First-principles data

AuSnBi (P3m1) was studied in OFR2, where its electronic density of states near the Fermi level (within about 0.2 eV) equals 0.475 states/eV per atom and its average Fermi velocity equals 10.61 10⁵ m/s. Within HISS, the (010) surface of Hf2TaMoSi2 (Pmc21) (16.5 Å film) is found to have an electronic density of states near the Fermi level (within about 0.2 eV) of 0.275 states/eV per atom. Within PBEsol, YPt₂Cu(100) surface (I4/mmm, No. 139) (10.2 Å slab) (remark: doubtful) is found to have an electronic density of states near the Fermi level (within about 0.2 eV) of 0.484 states/eV per atom. Ti₃AgTe₆(11-20) surface (R-3, No. 148) (13.1 Å slab) was studied in HSEsol, where its electronic density of states near the Fermi level (within about 0.2 eV) equals 0.328 states/eV per atom. Within r2SCAN, TiNb₂Mn₃(110) surface (P4/mmm, No. 123) (8.5 Å slab) (remark: doubtful) is found to have an electronic density of states near the Fermi level (within about 0.2 eV) of 0.675 states/eV per atom, a spin polarization near the Fermi level of -43.04 % and a max. atomic spin moment ms of 2.890 μ_B. NiAuIn₄ (P4/mmm, No. 123) was studied in r2SCAN, where its electronic density of states near the Fermi level (within about 0.2 eV) equals 0.350 states/eV per atom. Y₂PdAg(110) surface (P4/mmm, No. 123) (9.9 Å slab) was studied in HISS (remark: doubtful), where its electronic density of states near the Fermi level (within about 0.2 eV) equals 0.526 states/eV per atom. A thin (001)-oriented layer of WAl (parent-cubic {100} orientation, with a thickness of about 12 Å) was studied in WC, where its electronic density of states near the Fermi level (within about 0.2 eV) equals 0.210 states/eV per atom. Pd₃Au₃Ga₂(10-10) surface (P-62m, No. 189) (18.3 Å slab) was studied in r2SCAN, where its electronic density of states near the Fermi level (within about 0.2 eV) equals 0.381 states/eV per atom. Within r²SCAN+D3(BJ)+SOC, YSc₂Hf₃N₆(010) surface (C2/m, No. 12) (4.8 Å slab) is found to have an electronic density of states near the Fermi level (within about 0.2 eV) of 0.501 states/eV per atom. Within r²SCAN+rVV10, TiHfCN (P4/mmm, No. 123) is found to have an electronic density of states near the Fermi level (within about 0.2 eV) of 0.276 states/eV per atom and an average Fermi velocity of 7.120 10⁵ m/s. Within HSE06, Ca₅Pd₂(001) surface (C2/c, No. 15) (11.3 Å slab) is found to have an electronic density of states near the Fermi level (within about 0.2 eV) of 0.526 states/eV per atom.